Computed values

orthorhombic Fe4As2O9 (Pbam, No. 55), temperature: 300 | Boltzmann equation in PET-OMat, on a structure that the potential relaxed and DFT didn't | mean lattice thermal conductivity at 300 K by the Boltzmann equation in a learned potential 4.91 W/(m K) | lattice thermal conductivity in its worst direction at 300 K by the Boltzmann equation in a learned potential 3.93 W/(m K) | mean lattice thermal conductivity with one isotope of each element at 300 K by the Boltzmann equation in a learned potential 4.91 W/(m K) | mean width of the phonons, as a share of their frequency, at 300 K by the Boltzmann equation in a learned potential 2.10 % | share of the lattice thermal conductivity that is tunnelling between modes at 300 K by the Boltzmann equation in a learned potential 11.00 % | share of the heat-carrying phonons' scattering that is by four-phonon collisions at 300 K by the Boltzmann equation in a learned potential 6.0 %
monoclinic BiPb2TlCs4O6 (P2_1, No. 4), temperature: 300 | Boltzmann equation in PET-MAD, on a structure that the potential relaxed and DFT didn't | mean lattice thermal conductivity at 300 K by the Boltzmann equation in a learned potential 0.60 W/(m K) | lattice thermal conductivity in its best direction at 300 K by the Boltzmann equation in a learned potential 0.66 W/(m K) | lattice thermal conductivity in its worst direction at 300 K by the Boltzmann equation in a learned potential 0.52 W/(m K) | ratio of the best direction's lattice thermal conductivity to the worst's at 300 K by the Boltzmann equation in a learned potential 1.27 | mean lattice thermal conductivity with one isotope of each element at 300 K by the Boltzmann equation in a learned potential 0.60 W/(m K) | mean width of the phonons, as a share of their frequency, at 300 K by the Boltzmann equation in a learned potential 7.94 %
tetragonal BeRuGe (I4mm, No. 107), temperature: 300 | Boltzmann equation in PET-MAD, on a structure that the potential relaxed and DFT didn't | mean lattice thermal conductivity at 300 K by the Boltzmann equation in a learned potential 18.39 W/(m K) | lattice thermal conductivity in its best direction at 300 K by the Boltzmann equation in a learned potential 20.80 W/(m K) | lattice thermal conductivity in its worst direction at 300 K by the Boltzmann equation in a learned potential 17.18 W/(m K) | ratio of the best direction's lattice thermal conductivity to the worst's at 300 K by the Boltzmann equation in a learned potential 1.21 | mean lattice thermal conductivity with one isotope of each element at 300 K by the Boltzmann equation in a learned potential 20.85 W/(m K) | mean width of the phonons, as a share of their frequency, at 300 K by the Boltzmann equation in a learned potential 0.70 %
Mg2ThSiN4 (P3121), temperature: 300 | Boltzmann equation in PET-MAD, on a structure that the potential relaxed and DFT didn't | mean lattice thermal conductivity at 300 K by the Boltzmann equation in a learned potential 1.93 W/(m K) | lattice thermal conductivity in its best direction at 300 K by the Boltzmann equation in a learned potential 2.59 W/(m K) | lattice thermal conductivity in its worst direction at 300 K by the Boltzmann equation in a learned potential 1.61 W/(m K) | ratio of the best direction's lattice thermal conductivity to the worst's at 300 K by the Boltzmann equation in a learned potential 1.61 | mean lattice thermal conductivity with one isotope of each element at 300 K by the Boltzmann equation in a learned potential 1.95 W/(m K) | mean width of the phonons, as a share of their frequency, at 300 K by the Boltzmann equation in a learned potential 3.75 %
tetragonal MoZnO2 (P4_2/mmc, No. 131), temperature: 300 | Boltzmann equation in PET-OMat, on a structure that the potential relaxed and DFT didn't | mean lattice thermal conductivity at 300 K by the Boltzmann equation in a learned potential 24.50 W/(m K) | lattice thermal conductivity in its best direction at 300 K by the Boltzmann equation in a learned potential 27.48 W/(m K) | lattice thermal conductivity in its worst direction at 300 K by the Boltzmann equation in a learned potential 18.55 W/(m K) | ratio of the best direction's lattice thermal conductivity to the worst's at 300 K by the Boltzmann equation in a learned potential 1.48 | mean lattice thermal conductivity with one isotope of each element at 300 K by the Boltzmann equation in a learned potential 27.59 W/(m K) | mean width of the phonons, as a share of their frequency, at 300 K by the Boltzmann equation in a learned potential 0.63 %
tetragonal TiMgTeO6 (P4_2nm, No. 102), temperature: 300 | Boltzmann equation in PET-MAD, on a structure that the potential relaxed and DFT didn't | mean lattice thermal conductivity at 300 K by the Boltzmann equation in a learned potential 13.44 W/(m K) | lattice thermal conductivity in its best direction at 300 K by the Boltzmann equation in a learned potential 13.57 W/(m K) | lattice thermal conductivity in its worst direction at 300 K by the Boltzmann equation in a learned potential 13.37 W/(m K) | ratio of the best direction's lattice thermal conductivity to the worst's at 300 K by the Boltzmann equation in a learned potential 1.02 | mean lattice thermal conductivity with one isotope of each element at 300 K by the Boltzmann equation in a learned potential 13.63 W/(m K) | mean width of the phonons, as a share of their frequency, at 300 K by the Boltzmann equation in a learned potential 1.36 %
tetragonal V2MgK2O7 (P-42_1m, No. 113), temperature: 300 | Boltzmann equation in PET-MAD, on a structure that the potential relaxed and DFT didn't | mean lattice thermal conductivity at 300 K by the Boltzmann equation in a learned potential 1.03 W/(m K) | lattice thermal conductivity in its best direction at 300 K by the Boltzmann equation in a learned potential 1.26 W/(m K) | lattice thermal conductivity in its worst direction at 300 K by the Boltzmann equation in a learned potential 0.59 W/(m K) | ratio of the best direction's lattice thermal conductivity to the worst's at 300 K by the Boltzmann equation in a learned potential 2.14 | mean lattice thermal conductivity with one isotope of each element at 300 K by the Boltzmann equation in a learned potential 1.04 W/(m K) | mean width of the phonons, as a share of their frequency, at 300 K by the Boltzmann equation in a learned potential 7.49 %
orthorhombic Cu2GeO3 (Pnma, No. 62), temperature: 300 | Boltzmann equation in PET-MAD, on a structure that the potential relaxed and DFT didn't | mean lattice thermal conductivity at 300 K by the Boltzmann equation in a learned potential 2.99 W/(m K) | lattice thermal conductivity in its best direction at 300 K by the Boltzmann equation in a learned potential 4.19 W/(m K) | lattice thermal conductivity in its worst direction at 300 K by the Boltzmann equation in a learned potential 1.56 W/(m K) | ratio of the best direction's lattice thermal conductivity to the worst's at 300 K by the Boltzmann equation in a learned potential 2.69 | mean lattice thermal conductivity with one isotope of each element at 300 K by the Boltzmann equation in a learned potential 3.03 W/(m K) | mean width of the phonons, as a share of their frequency, at 300 K by the Boltzmann equation in a learned potential 3.37 %
tetragonal Ga2ZnGeN4 (I-42m, No. 121), temperature: 300 | Boltzmann equation in PET-MAD, on a structure that the potential relaxed and DFT didn't | mean lattice thermal conductivity at 300 K by the Boltzmann equation in a learned potential 90.76 W/(m K) | lattice thermal conductivity in its best direction at 300 K by the Boltzmann equation in a learned potential 91.85 W/(m K) | lattice thermal conductivity in its worst direction at 300 K by the Boltzmann equation in a learned potential 90.22 W/(m K) | ratio of the best direction's lattice thermal conductivity to the worst's at 300 K by the Boltzmann equation in a learned potential 1.02 | mean lattice thermal conductivity with one isotope of each element at 300 K by the Boltzmann equation in a learned potential 101.59 W/(m K) | mean width of the phonons, as a share of their frequency, at 300 K by the Boltzmann equation in a learned potential 0.39 %
LuGaO3 (P63cm), temperature: 300 | Boltzmann equation in PET-MAD, on a structure that the potential relaxed and DFT didn't | mean lattice thermal conductivity at 300 K by the Boltzmann equation in a learned potential 13.66 W/(m K) | lattice thermal conductivity in its best direction at 300 K by the Boltzmann equation in a learned potential 15.69 W/(m K) | lattice thermal conductivity in its worst direction at 300 K by the Boltzmann equation in a learned potential 12.64 W/(m K) | ratio of the best direction's lattice thermal conductivity to the worst's at 300 K by the Boltzmann equation in a learned potential 1.24 | mean lattice thermal conductivity with one isotope of each element at 300 K by the Boltzmann equation in a learned potential 13.77 W/(m K) | mean width of the phonons, as a share of their frequency, at 300 K by the Boltzmann equation in a learned potential 1.95 %
W5MoO12 (P212121), temperature: 300, grain: 50 | Boltzmann equation in PET-MAD, on a structure that the potential relaxed and DFT didn't | mean lattice thermal conductivity at 300 K by the Boltzmann equation in a learned potential 15.99 W/(m K) | lattice thermal conductivity in its best direction at 300 K by the Boltzmann equation in a learned potential 17.13 W/(m K) | lattice thermal conductivity in its worst direction at 300 K by the Boltzmann equation in a learned potential 14.28 W/(m K) | ratio of the best direction's lattice thermal conductivity to the worst's at 300 K by the Boltzmann equation in a learned potential 1.20 | mean lattice thermal conductivity with one isotope of each element at 300 K by the Boltzmann equation in a learned potential 16.13 W/(m K) | mean width of the phonons, as a share of their frequency, at 300 K by the Boltzmann equation in a learned potential 0.63 %
rhombohedral SnCuIr3Ta3NaGeSb2 (R3m, No. 160), temperature: 300 | Boltzmann equation in PET-MAD, on a structure that the potential relaxed and DFT didn't | mean lattice thermal conductivity at 300 K by the Boltzmann equation in a learned potential 5.61 W/(m K) | lattice thermal conductivity in its best direction at 300 K by the Boltzmann equation in a learned potential 7.45 W/(m K) | lattice thermal conductivity in its worst direction at 300 K by the Boltzmann equation in a learned potential 1.93 W/(m K) | ratio of the best direction's lattice thermal conductivity to the worst's at 300 K by the Boltzmann equation in a learned potential 3.87 | mean lattice thermal conductivity with one isotope of each element at 300 K by the Boltzmann equation in a learned potential 5.64 W/(m K) | mean width of the phonons, as a share of their frequency, at 300 K by the Boltzmann equation in a learned potential 0.73 %
tetragonal BiMg2CaN (P4/mmm, No. 123), temperature: 300, grain: 50 | Boltzmann equation in PET-MAD, on a structure that the potential relaxed and DFT didn't | mean lattice thermal conductivity at 300 K by the Boltzmann equation in a learned potential 5.33 W/(m K) | lattice thermal conductivity in its best direction at 300 K by the Boltzmann equation in a learned potential 5.81 W/(m K) | lattice thermal conductivity in its worst direction at 300 K by the Boltzmann equation in a learned potential 4.36 W/(m K) | ratio of the best direction's lattice thermal conductivity to the worst's at 300 K by the Boltzmann equation in a learned potential 1.33 | mean lattice thermal conductivity with one isotope of each element at 300 K by the Boltzmann equation in a learned potential 5.41 W/(m K) | mean width of the phonons, as a share of their frequency, at 300 K by the Boltzmann equation in a learned potential 2.39 %
Y2TeS2 (P-3m1), temperature: 300 | Boltzmann equation in PET-MAD, on a structure that the potential relaxed and DFT didn't | mean lattice thermal conductivity at 300 K by the Boltzmann equation in a learned potential 2.94 W/(m K) | lattice thermal conductivity in its best direction at 300 K by the Boltzmann equation in a learned potential 3.07 W/(m K) | lattice thermal conductivity in its worst direction at 300 K by the Boltzmann equation in a learned potential 2.87 W/(m K) | ratio of the best direction's lattice thermal conductivity to the worst's at 300 K by the Boltzmann equation in a learned potential 1.07 | mean lattice thermal conductivity with one isotope of each element at 300 K by the Boltzmann equation in a learned potential 2.97 W/(m K) | mean width of the phonons, as a share of their frequency, at 300 K by the Boltzmann equation in a learned potential 2.25 %
rhombohedral Mo3Mg2SrO12 (R-3c, No. 167), temperature: 300 | Boltzmann equation in PET-MAD, on a structure that the potential relaxed and DFT didn't | mean lattice thermal conductivity at 300 K by the Boltzmann equation in a learned potential 1.14 W/(m K) | lattice thermal conductivity in its best direction at 300 K by the Boltzmann equation in a learned potential 1.14 W/(m K) | lattice thermal conductivity in its worst direction at 300 K by the Boltzmann equation in a learned potential 1.14 W/(m K) | ratio of the best direction's lattice thermal conductivity to the worst's at 300 K by the Boltzmann equation in a learned potential 1.01 | mean lattice thermal conductivity with one isotope of each element at 300 K by the Boltzmann equation in a learned potential 1.15 W/(m K) | mean width of the phonons, as a share of their frequency, at 300 K by the Boltzmann equation in a learned potential 7.27 %
orthorhombic SnHfO4 (Cmmm, No. 65), temperature: 300 | Boltzmann equation in PET-MAD, on a structure that the potential relaxed and DFT didn't | mean lattice thermal conductivity at 300 K by the Boltzmann equation in a learned potential 31.97 W/(m K) | lattice thermal conductivity in its best direction at 300 K by the Boltzmann equation in a learned potential 44.67 W/(m K) | lattice thermal conductivity in its worst direction at 300 K by the Boltzmann equation in a learned potential 24.67 W/(m K) | ratio of the best direction's lattice thermal conductivity to the worst's at 300 K by the Boltzmann equation in a learned potential 1.81 | mean lattice thermal conductivity with one isotope of each element at 300 K by the Boltzmann equation in a learned potential 32.62 W/(m K) | mean width of the phonons, as a share of their frequency, at 300 K by the Boltzmann equation in a learned potential 1.04 %
orthorhombic Nb2CaO4 (Pbcm, No. 57), temperature: 300 | Boltzmann equation in PET-MAD, on a structure that the potential relaxed and DFT didn't | mean lattice thermal conductivity at 300 K by the Boltzmann equation in a learned potential 15.61 W/(m K) | lattice thermal conductivity in its best direction at 300 K by the Boltzmann equation in a learned potential 22.13 W/(m K) | lattice thermal conductivity in its worst direction at 300 K by the Boltzmann equation in a learned potential 6.84 W/(m K) | ratio of the best direction's lattice thermal conductivity to the worst's at 300 K by the Boltzmann equation in a learned potential 3.23 | mean lattice thermal conductivity with one isotope of each element at 300 K by the Boltzmann equation in a learned potential 15.77 W/(m K) | mean width of the phonons, as a share of their frequency, at 300 K by the Boltzmann equation in a learned potential 0.66 %
tetragonal NiLa2O4 (P4_2/ncm, No. 138), temperature: 300 | Boltzmann equation in PET-OMat, on a structure that the potential relaxed and DFT didn't | mean lattice thermal conductivity at 300 K by the Boltzmann equation in a learned potential 2.06 W/(m K) | lattice thermal conductivity in its best direction at 300 K by the Boltzmann equation in a learned potential 2.10 W/(m K) | lattice thermal conductivity in its worst direction at 300 K by the Boltzmann equation in a learned potential 2.04 W/(m K) | ratio of the best direction's lattice thermal conductivity to the worst's at 300 K by the Boltzmann equation in a learned potential 1.03 | mean lattice thermal conductivity with one isotope of each element at 300 K by the Boltzmann equation in a learned potential 2.06 W/(m K) | mean width of the phonons, as a share of their frequency, at 300 K by the Boltzmann equation in a learned potential 6.46 %
hexagonal MoAlO3 (P6_3/mmc, No. 194), temperature: 300, grain: 20 | Boltzmann equation in PET-OMat, on a structure that the potential relaxed and DFT didn't (remark: without scattering by spins) | mean lattice thermal conductivity at 300 K by the Boltzmann equation in a learned potential 55.49 W/(m K) | lattice thermal conductivity in its best direction at 300 K by the Boltzmann equation in a learned potential 63.86 W/(m K) | lattice thermal conductivity in its worst direction at 300 K by the Boltzmann equation in a learned potential 38.76 W/(m K) | ratio of the best direction's lattice thermal conductivity to the worst's at 300 K by the Boltzmann equation in a learned potential 1.65 | mean lattice thermal conductivity with one isotope of each element at 300 K by the Boltzmann equation in a learned potential 59.42 W/(m K) | lattice thermal conductivity along a at 300 K by the Boltzmann equation in a learned potential 63.86 W/(m K)
MgMoO4 (P21/c), temperature: 300 | Boltzmann equation in PET-MAD, on a structure that the potential relaxed and DFT didn't | mean lattice thermal conductivity at 300 K by the Boltzmann equation in a learned potential 0.86 W/(m K) | lattice thermal conductivity in its best direction at 300 K by the Boltzmann equation in a learned potential 0.92 W/(m K) | lattice thermal conductivity in its worst direction at 300 K by the Boltzmann equation in a learned potential 0.79 W/(m K) | ratio of the best direction's lattice thermal conductivity to the worst's at 300 K by the Boltzmann equation in a learned potential 1.16 | mean lattice thermal conductivity with one isotope of each element at 300 K by the Boltzmann equation in a learned potential 0.87 W/(m K) | mean width of the phonons, as a share of their frequency, at 300 K by the Boltzmann equation in a learned potential 7.51 %
triclinic ScYTe2Se2 (P-1, No. 2), temperature: 300 | Boltzmann equation in PET-MAD, on a structure that the potential relaxed and DFT didn't | mean lattice thermal conductivity at 300 K by the Boltzmann equation in a learned potential 1.07 W/(m K) | lattice thermal conductivity in its best direction at 300 K by the Boltzmann equation in a learned potential 1.29 W/(m K) | lattice thermal conductivity in its worst direction at 300 K by the Boltzmann equation in a learned potential 0.79 W/(m K) | ratio of the best direction's lattice thermal conductivity to the worst's at 300 K by the Boltzmann equation in a learned potential 1.63 | mean lattice thermal conductivity with one isotope of each element at 300 K by the Boltzmann equation in a learned potential 1.07 W/(m K) | mean width of the phonons, as a share of their frequency, at 300 K by the Boltzmann equation in a learned potential 3.25 %
rhombohedral Ni3Mg2O8 (R-3m, No. 166), temperature: 300 | Boltzmann equation in PET-MAD, on a structure that the potential relaxed and DFT didn't | mean lattice thermal conductivity at 300 K by the Boltzmann equation in a learned potential 29.83 W/(m K) | lattice thermal conductivity in its best direction at 300 K by the Boltzmann equation in a learned potential 38.94 W/(m K) | lattice thermal conductivity in its worst direction at 300 K by the Boltzmann equation in a learned potential 11.62 W/(m K) | ratio of the best direction's lattice thermal conductivity to the worst's at 300 K by the Boltzmann equation in a learned potential 3.35 | mean lattice thermal conductivity with one isotope of each element at 300 K by the Boltzmann equation in a learned potential 31.05 W/(m K) | mean width of the phonons, as a share of their frequency, at 300 K by the Boltzmann equation in a learned potential 0.61 %
tetragonal CuRbO (I4_1/acd, No. 142), temperature: 300 | Boltzmann equation in PET-MAD, on a structure that the potential relaxed and DFT didn't | mean lattice thermal conductivity at 300 K by the Boltzmann equation in a learned potential 0.60 W/(m K) | lattice thermal conductivity in its best direction at 300 K by the Boltzmann equation in a learned potential 0.83 W/(m K) | lattice thermal conductivity in its worst direction at 300 K by the Boltzmann equation in a learned potential 0.49 W/(m K) | ratio of the best direction's lattice thermal conductivity to the worst's at 300 K by the Boltzmann equation in a learned potential 1.70 | mean lattice thermal conductivity with one isotope of each element at 300 K by the Boltzmann equation in a learned potential 0.60 W/(m K) | mean width of the phonons, as a share of their frequency, at 300 K by the Boltzmann equation in a learned potential 7.16 %
rhombohedral Rh7Bi5Se11 (R3, No. 146), temperature: 300 | Boltzmann equation in PET-MAD, on a structure that the potential relaxed and DFT didn't | mean lattice thermal conductivity at 300 K by the Boltzmann equation in a learned potential 5.40 W/(m K) | lattice thermal conductivity in its best direction at 300 K by the Boltzmann equation in a learned potential 5.52 W/(m K) | lattice thermal conductivity in its worst direction at 300 K by the Boltzmann equation in a learned potential 5.18 W/(m K) | ratio of the best direction's lattice thermal conductivity to the worst's at 300 K by the Boltzmann equation in a learned potential 1.07 | mean lattice thermal conductivity with one isotope of each element at 300 K by the Boltzmann equation in a learned potential 5.45 W/(m K) | mean width of the phonons, as a share of their frequency, at 300 K by the Boltzmann equation in a learned potential 0.49 %